DFT results

Crystal	System	Functional	Remark	Zinc 2p3/2 ionisation energy referred to the adsorbate-free surface's vacuum level after calibration against a single measured line [eV]
hydroxylated wurtzite ZnO(0001), with 5.6 bridging OH per nm²	surface Zn atom (bonded to 3 O, and to Br of the adsorbate; 1.4 Å below the adsorbate-free surface's top heavy atom; one of 2 alike) beside reacted HBr (split into Br (on Zn) and H (on O)), coverage 0.92 per nm²	PBEsol ΔSCF on r2SCAN+rVV10 geometries	its lab check passed, but had no case like this; the slab has an unscreened polarization field; the slab's own field lowers the top's lines by roughly 0.2 eV against the substrate's; its calibration, in a metal, may not carry over; other products may be lower	1024.52
amorphous InGaZnO4 with 6.9 OH per nm²	surface Zn atom (bonded to 4 O; 3.5 Å below the adsorbate-free surface's top heavy atom; one of 2 alike) beside reacted AlEt3 (split into C4H10Al (on O) and C2H5 (on Ga)), coverage 0.86 per nm²	PBEsol ΔSCF on r2SCAN+rVV10 geometries	its lab check passed, but had no case like this; one small patch, and a learned potential made the glass; the surface is metastable, as it has a lower form; its calibration, in a metal, may not carry over; other products may be lower	1025.96